| Formula | Space group | System | Method | Remark | Result | measured |
|---|---|---|---|---|---|---|
| Gd2ZrO5 | Cmcm | (011) surface | r²SCAN | - | surface energy 1.03 J/m² | - |
| Ti₂NbBi | P4₂/mmc, #131 | - | LDA | - | density 9.30 g/cm³; energy above competing phases 72 meV/atom; states at Fermi level 1.72 per eV per atom | - |
| Mg3HgTe4 | P-43m | - | perturbation theory (r2SCAN) | - | electronic permittivity, as AMSET was given it 6.3 | - |
| Ni5Si3 | P63/mcm | - | r²SCAN | - | net magnetic moment 0.00 μB per atom | - |
| Zr₄Zn₂O | C2/m, #12 | - | PBEsol | - | density 7.12 g/cm³; energy above competing phases 29 meV/atom; states at Fermi level 0.98 per eV per atom | - |
| V2SiO4 | Fd-3m | - | Boltzmann equation in r2SCAN+U | without scattering by spins | ratio of the best direction's lattice thermal conductivity to the worst's at 300 K by the Boltzmann equation in r2SCAN+U 1.00; lattice thermal conductivity in its worst direction at 300 K by the Boltzmann equation in r2SCAN+U 39.59 W/(m K); mean lattice thermal conductivity in r2SCAN+U at 300 K 39.59 W/(m K) | - |
| monoclinic digallium trisulfide | Cc, #9 | - | G0W0 from r2SCAN | - | electrons' onset of fast impact ionisation by G0W0 7.36 eV; calculated band gap by G0W0, as the ionisation rates use it 3.35 eV; holes' onset of fast impact ionisation by G0W0 6.5 eV; lifetime of electrons 15 eV above the conduction bottom by G0W0 0.65 fs | band gap 3.2 eV |
| In2TiO5 | Pnma | - | r2SCAN, from the elastic constants | - | longitudinal sound speed of a polycrystal 6.84 km/s; shear sound speed of a polycrystal 3.61 km/s; Debye temperature from the elastic constants 526 K | - |
| Fe5B2 | C2/c | gap: HSE06, wavelength: 365, period: 100, width: 30, height: 150 | Meep, on r2SCAN+rVV10 | - | wire-grid extinction ratio at 365 nm 28.3 dB; wire-grid transmittance at 365 nm 66 % | - |
| Ba5Bi3 | P63/mcm | (0001) surface | r2SCAN+rVV10 | - | work function 1.66 eV | - |
| Y₂Zr₂N₃ | C2/m, #12 | (201) surface | r²SCAN | - | surface energy 1.70 J/m² | - |
| Ca2FeMoO6 | P21/c | - | r²SCAN | - | free path beyond which half of the heat is carried at 300 K by the Boltzmann equation in r2SCAN 26.5 nm; share of the heat-carrying phonons' scattering that is by four-phonon collisions at 300 K by the Boltzmann equation in r2SCAN 7.7 % | - |
| CdBeS₂ | I4̄2d, #122 | - | AMSET without the carriers' screening of phonons (r2SCAN's bands fitted to HSE06's, with spin-orbit coupling) | - | share of polar phonons in the pure crystal's scattering of holes at 600 K 97 %; ratio of the best axis's peak power factor with holes at 600 K by AMSET to the worst axis's at that doping 1.0; peak power factor with holes at 600 K by AMSET along the best axis 11.2 μW/(cm K²); conductivity with 10¹⁹ holes per cm³ at 600 K by AMSET 9 S/cm; mobility with 10¹⁹ holes per cm³ at 600 K by AMSET 6 cm²/(V s) | - |
| LiCuIn₂Te₄ | I4̄, #82 | (110) surface | r²SCAN | - | surface energy 0.34 J/m² | - |
| Cu2BeSnTe4 | I-42m | temperature: 300 | Boltzmann equation in r2SCAN | - | mean width of the phonons, as a share of their frequency, at 300 K by the Boltzmann equation in r2SCAN 1.13 %; share of the lattice thermal conductivity that is tunnelling between modes at 300 K by the Boltzmann equation in r2SCAN 0.68 % | - |
| Sr2Zn3O5 | Immm | - | HSE06 with spin-orbit coupling where it matters, over all directions | - | mean electron effective mass 0.35 electron masses | - |